Computed values

crystal & space group & method & density of states within about 0.2 eV of the Fermi level [states/eV per atom] & mean Fermi velocity [10⁵ m/s] \\
\hline
Ca-La-Zn compound CaLaZn & I4mm & r²SCAN & 0.844 & 2.889 \\